Simulation summary

Within r2SCAN+rVV10, the reaction Ge-O + HBr → Ge-Br + H-O of one molecule with one Ge-O bond in amorphous GeO2 (at one 1.74 Å bond picked as typical, with the attacked Ge bonded to 4 O, and the leaving O to 2 Ge at an angle of 127° to the bond, in the product) (remark: a learned potential made the glass; the attacked bond doesn't fully break) is found to have a distance between the attacked Ge and the leaving O of 2.00 angstrom, an internuclear distance r between the attacked germanium and the bromine of the attacking molecule of 2.44 angstrom, a r(Br_mol···H_transferred) of 3.76 angstrom and a leaving O–transferred H separation of 0.98 angstrom.